Compound  Symmetry  System  Functional  Surface energy σ [J/m²]
Ag3P11  Cm  (010) surface  r2SCAN meta-GGA  0.5